DFT results

Formula & Space group & Theory & E_coh with spin-orbit coupling [eV atom⁻¹] \\
\hline
trigonal NaLiOsCl6 & P-31c, no. 163 & r2SCAN meta-GGA & 3.28 \\